Simulation summary

Calculations on rutile TiO₂ with 2 Al_Ti and 1 V_O per 8-f.u. cell (lowest arrangement found, (101) film strained 50% of the way to the lattice of IrO2, space group P1) with DFT (LDA) (remark: not checked against measurements; the film keeps a shear from its dopants' order) yield an in-plane strain imposed via the basal lattice parameter (positive = tensile) of -0.71 % and an in-plane film strain due to the mismatch in c (positive if tensile) of 3.63 %.